First-principles data

Formula; System; Theory; Remark; Gibbs energy of the second intermediate relative to the separated reactants (adduct, 25 °C) [kJ/mol]
H3O⁺-mediated Si–O bond hydrolysis in Si(OSiH3)2(OH)–OSiH3 (SiO2 cluster model) in aqueous solution; 3 further explicit waters, etchant at 1 mol/L, associative path; DLPNO-CCSD(T)/CBS//B3LYP-D4 plus ωB97M-V/SMD solvation; "this method missed its lab check; a structure keeps a stray imaginary mode; probably too high, as the hydronium must stay beside the bond"; 86.9
the aqueous cleavage of the Si-N bond of SiH-NH at a corner of the cage Si4(NH)6, whose other corners bear H (a cluster model of silicon nitride) by acid hydrolysis with H3O⁺; 3 further explicit waters, etchant at 1 mol/L, associative path; r2SCAN-D4/SMD//B3LYP-D4; "this method missed its lab check; a structure keeps a stray imaginary mode"; -29.9